First-principles data

Within LAK on r²SCAN geometries, an In atom (bonded to 6 O; 3.61 Å from the defect) at interstitial H (charge -1; as H on metal; nearest metals Ga at 1.6 Å, Zn at 2.5 Å, Zn at 2.8 Å, Ga at 3.1 Å and Ga at 3.2 Å) in a-InGaZnO4 (cooling rate 270 K/ps) (remark: such values missed their lab check, which had only other elements; a learned potential made the glass; usually not the lowest form at this charge) is found to have a C_Q (e²qQ/h) of ¹¹⁵In of -132 MHz.